At the r²SCAN level, Mg3Mo2Al18 (Fd-3m) shows a current spin polarisation (positive for majority spin) of 0.00 %, a minimum plasma frequency over all directions of 1.85 eV, an intraband plasma frequency maximised over crystal directions of 1.85 eV, a resistivity–mean free path product of 43.6 10⁻¹⁶ Ω m², a ρλ figure of merit along the optimum axis of 43.6 10⁻¹⁶ Ω m² and a resistivity × electron MFP, worst axis of 43.6 10⁻¹⁶ Ω m².
According to G0W0 with spin-orbit coupling, BaLaZr₂AsO₅ (P4/nmm, #129) has a computed electronic band gap of 2.12 eV.
According to r²SCAN, the (112) face of alpha-WB has a surface energy γ of 2.43 J m⁻².
At the HSE06 level, La₃ThW₆O₂₄ (P1̄, #2) (remark: the magnetic order is undecided) shows a magnetic moment of 0.03 μB/atom.
According to r2SCAN+rVV10, BaTh₃RuS₃ (P4/mmm, #123) has a G of 37 GPa and an elastic modulus (E) of 96 GPa.
At the r2SCANh level, TlLa₁₆Ir₁₅O₄₈ (P1̄, #2) shows a density of 9.88 g/cm3.
According to r²SCAN, Sr₂₆HgO₂₇ (Fm3̄m, #225) (no spin) has a density of 5.25 g/cm3 and a cohesive energy of the solid of 5.17 eV per atom.
At the r2SCAN+rVV10 level, LiPtBi (P63/mmc) shows an enthalpy of formation of -0.43 eV per atom.